We ran DFT-r2SCAN on the (0001) surface of S4 Ta3 (space group P63/m) (d_slab = 6.6 Å) and found that its mean density of states in a window of roughly ±0.2 eV centred on E_F is 0.332 states/eV per atom. We ran DFT-PBEsol on the (10-10) surface of La2RhAs2 (space group P63/mmc) (11.0 Å film) and found that its mean density of states in a window of roughly ±0.2 eV centred on E_F is 0.616 states/eV per atom. We ran MGGAC on ReB2-type ruthenium diboride (space group P63/mmc) and found that its mean density of states in a window of roughly ±0.2 eV centred on E_F is 0.359 states/eV per atom. We ran DFT-HSE06 on the (100) surface of Hf1 Ni1 Si3 (space group Cmmm) (d_slab = 5.8 Å) and found that its mean density of states in a window of roughly ±0.2 eV centred on E_F is 0.347 states/eV per atom. We ran DFT (LDA) on V3C (space group Cmcm) and found that its mean density of states in a window of roughly ±0.2 eV centred on E_F is 0.550 states/eV per atom. We ran DFT-PBEsol on the (010) surface of δ-manganese(II) orthogermanate (d_slab = 13.9 Å) (remark: not the ground state) and found that its mean density of states in a window of roughly ±0.2 eV centred on E_F is 0.165 states/eV per atom and its spin polarization near the Fermi level is 60.30 %. We ran mBEEF on the (010) surface of ordered In0.8Ga0.2Te0.6Se0.4 (space group R3m) (d_slab = 8.4 Å) and found that its mean density of states in a window of roughly ±0.2 eV centred on E_F is 0.253 states/eV per atom. When the (11-20) surface of Co2 Ni1 Ru1 (space group R3m) (d_slab = 7.6 Å) is calculated with DFT-HSE06 (remark: doubtful: the run may have ended in a false, metastable or unconverged electronic or spin state), the mean density of states in a window of roughly ±0.2 eV centred on E_F is 0.298 states/eV per atom, the spin polarization near the Fermi level is -1.80 % and the largest local spin magnetic moment μ_spin is 2.234 Bohr magnetons. We ran DFT-PBEsol on Ba1 Ca1 Zn1 (space group P4/nmm) and found that its mean density of states in a window of roughly ±0.2 eV centred on E_F is 0.912 states/eV per atom, its Voigt–Reuss–Hill shear modulus is 13.32 GPa, its E_Hill is 32.62 GPa, its elastic stiffness c11 is 37.79 GPa, its elastic stiffness c12 is 11.33 GPa and its elastic stiffness c13 is 12.08 GPa. We ran SCAN+rVV10 on Ag2 La1 Si2 (space group I4/mmm) and found that its mean density of states in a window of roughly ±0.2 eV centred on E_F is 0.241 states/eV per atom. When the (001) surface of Ge1 Ru1 Si1 (space group P4/nmm) (d_slab = 5.4 Å) is calculated with vdW-DF2, the mean density of states in a window of roughly ±0.2 eV centred on E_F is 0.517 states/eV per atom. When the (010) surface of Ni1 Rh1 Y3 (space group P21/m) (d_slab = 5.9 Å) is calculated with DFT-HSE06, the mean density of states in a window of roughly ±0.2 eV centred on E_F is 0.474 states/eV per atom. When the (110) surface of Au8Ag (space group I4/mmm) (18.3 Å film) is calculated with DFT-HSE06 (remark: doubtful), the mean density of states in a window of roughly ±0.2 eV centred on E_F is 0.215 states/eV per atom. When the (110) surface of Zr2AuAg (space group P4mm) (4.9 Å film) is calculated with r²SCAN+SOC, the mean density of states in a window of roughly ±0.2 eV centred on E_F is 1.036 states/eV per atom. When the (101) surface of C1 Hf2 In2 Ti4 (space group I4/mmm) (d_slab = 14.7 Å) is calculated with DFT-r2SCAN, the mean density of states in a window of roughly ±0.2 eV centred on E_F is 0.989 states/eV per atom. We ran DFT (LDA) on the (001) surface of Cr1 Ru2 (space group C2/m) (d_slab = 12.0 Å) and found that its mean density of states in a window of roughly ±0.2 eV centred on E_F is 1.177 states/eV per atom, its spin polarization near the Fermi level is 4.82 % and its largest local spin magnetic moment μ_spin is 1.534 Bohr magnetons.